With r2SCAN, we obtain for a Zn atom (bonded to 4 O; 3.07 Å from the defect) at an O vacancy holding one H (charge +1; as H on metal; the missing O was bonded to 4 Zn; nearest metals Zn at 1.7 Å, Zn at 2.0 Å, Zn at 2.2 Å, Zn at 2.7 Å and Zn at 3.2 Å) in amorphous Ga-Zn oxide (Ga:Zn = 1:2) (remark: such values missed their lab check; a learned potential made the glass) a ⁶⁷Zn quadrupolar coupling constant C_Q of 34.1 MHz and an EFG asymmetry parameter η of 0.59.
Calculations on a Zn atom (bonded to 4 O; 2.97 Å from the defect) at an O vacancy holding one H (charge -1; as H on metal; the missing O was bonded to 2 In and 2 Zn; nearest metals Zn at 2.1 Å, In at 2.2 Å, In at 2.3 Å, Zn at 2.8 Å and Zn at 3.0 Å) in a-In-Zn-O (cation ratio In:Zn = 1:3) with LAK on r2SCAN geometries (remark: such values missed their lab check; a learned potential made the glass; it may ionize in a larger cell; metals trap two of the electrons, and in HSE06 such forms are almost never as stable as charge +1) yield a ⁶⁷Zn quadrupolar coupling constant C_Q of -19.9 MHz.
With r2SCAN, we obtain for a Zn atom (bonded to 4 O; 2.57 Å from the defect) (the lower in coupling of 2 such) at interstitial H (charge +1; as a hydroxyl; nearest metals Zn at 2.3 Å, Zn at 2.3 Å, Zn at 2.5 Å, Zn at 2.6 Å and Zn at 2.6 Å) in a-Ga-Zn-O (cation ratio Ga:Zn = 1:5) (remark: such values missed their lab check; a learned potential made the glass) a ⁶⁷Zn quadrupolar coupling constant C_Q of 26.0 MHz and an EFG asymmetry parameter η of 0.58.
With HSE06 on r2SCAN geometries, we obtain for a Zn atom (bonded to 4 O; 2.29 Å from the defect) at an O vacancy (charge 0; the missing O was bonded to 2 In and 2 Zn; nearest metals Zn at 1.7 Å, In at 1.8 Å, In at 2.1 Å, Zn at 2.3 Å and Zn at 3.0 Å) in a-In-Zn-O (cation ratio In:Zn = 1:1) (remark: such values missed their lab check; a learned potential made the glass; the sign means little, as η is near 1) a ⁶⁷Zn quadrupolar coupling constant C_Q of 20.7 MHz.
Calculations on a Zn atom (bonded to 4 O; 3.36 Å from the defect) at interstitial H (charge -1; as H on metal; nearest metals Ga at 1.6 Å, Zn at 1.8 Å, Ga at 3.0 Å, Ga at 3.1 Å and Ga at 3.2 Å) in amorphous Ga-Zn oxide (Ga:Zn = 2:1) with r2SCAN (remark: such values missed their lab check; a learned potential made the glass; usually not the lowest form at this charge; includes a lasting rearrangement of the glass) yield a ⁶⁷Zn quadrupolar coupling constant C_Q of 19.3 MHz and an EFG asymmetry parameter η of 0.39.
With LAK on r2SCAN geometries, we obtain for a Zn atom (bonded to 4 O; 2.99 Å from the defect) at an O vacancy holding two H (charge 0; as two H on metals; the missing O was bonded to 4 Zn; nearest metals Zn at 1.8 Å, Zn at 2.1 Å, Zn at 2.4 Å, Zn at 2.8 Å and Ga at 3.4 Å) in amorphous In-Ga-Zn-O (In:Ga:Zn = 1:3:6) (remark: such values missed their lab check; a learned potential made the glass) a ⁶⁷Zn quadrupolar coupling constant C_Q of 19.2 MHz.
Calculations on a Zn atom (bonded to 4 O at 1.96 to 2.04 Å) (the lower in coupling of 2 such) in a-In-Zn-O (cation ratio In:Zn = 1:5) (quenched, defect-free, sample ID 6) with r2SCAN (remark: such values missed their lab check; a learned potential made the glass; the sign means little, as η is near 1) yield a ⁶⁷Zn quadrupolar coupling constant C_Q of 14.7 MHz and an EFG asymmetry parameter η of 0.90.
Calculations on a Zn atom (neighbours O at 1.88, 1.89 and 1.91 Å; nearest metal Ga at 3.20 Å; 2.55 Å from the defect) at an O vacancy (charge +2; the missing O was bonded to 1 Ga and 3 Zn; nearest metals Zn at 2.3 Å, Zn at 2.4 Å, Zn at 2.6 Å, Ga at 3.0 Å and Zn at 3.4 Å) in amorphous In-Ga-Zn-O (In:Ga:Zn = 2:1:3) with HSE06 on r2SCAN geometries (remark: such values missed their lab check; a learned potential made the glass) yield a ⁶⁷Zn quadrupolar coupling constant C_Q of 51.6 MHz and an EFG asymmetry parameter η of 0.34.
Calculations on a Zn atom (bonded to 5 O at 1.99 to 2.21 Å) in amorphous In-Zn oxide (In:Zn = 1:2) (defect-free, quenched sample 7) with HSE06 on r2SCAN geometries (remark: such values missed their lab check; a learned potential made the glass) yield a ⁶⁷Zn quadrupolar coupling constant C_Q of 11.9 MHz.
With r2SCAN, we obtain for a Zn atom (bonded to 4 O at 1.96 to 2.03 Å) in a-In-Zn-O (cation ratio In:Zn = 2:1) (quenched, defect-free, sample ID 8) (remark: such values missed their lab check; a learned potential made the glass) a ⁶⁷Zn quadrupolar coupling constant C_Q of 11.9 MHz and an EFG asymmetry parameter η of 0.56.
Calculations on a Zn atom (bonded to 4 O; 2.70 Å from the defect) at an O vacancy holding two H (charge 0; as two H on metals; the missing O was bonded to 1 In and 2 Zn; nearest metals Zn at 1.9 Å, In at 2.1 Å, Zn at 2.1 Å, Zn at 2.8 Å and Zn at 3.0 Å) in amorphous In-Ga-Zn-O (In:Ga:Zn = 5:1:6) with r2SCAN (remark: such values missed their lab check; a learned potential made the glass; includes a lasting rearrangement of the glass) yield a ⁶⁷Zn quadrupolar coupling constant C_Q of 33.0 MHz and an EFG asymmetry parameter η of 0.40.
With r2SCAN, we obtain for a Zn atom (bonded to 5 O; 3.96 Å from the defect) at an O vacancy holding one H (charge -1; as H on metal; the missing O was bonded to 1 Ga and 3 Zn; nearest metals Zn at 1.7 Å, Ga at 1.7 Å, Zn at 1.8 Å, Zn at 2.1 Å and Zn at 3.7 Å) in a-Ga-Zn-O (cation ratio Ga:Zn = 1:1) (remark: such values missed their lab check; a learned potential made the glass; it may ionize in a larger cell; metals trap two of the electrons) a ⁶⁷Zn quadrupolar coupling constant C_Q of -21.8 MHz and an EFG asymmetry parameter η of 0.86.